With DFT (r2SCAN), we obtain for the 11 O atoms (those within 4 Å of the defect) at an O vacancy holding one H (charge -1; as H on metal; the missing O was bonded to 2 In and 1 Ga; nearest metals Ga at 1.8 Å, In at 2.2 Å, In at 2.5 Å, Ga at 3.2 Å and In at 3.5 Å) in amorphous InGaZnO4 of low density (5.24 g/cm³) (remark: not checked against measurements; a learned potential made the glass; metals trap two of the electrons, and in HSE06 such forms are almost never as stable as charge +1; includes a lasting rearrangement of the glass; without the cell's charged background, about 0.2 eV higher per unit of positive charge) an initial-state contribution to the mean oxygen 1s binding-energy shift from the same atoms in the absence of the defect of -0.01 eV.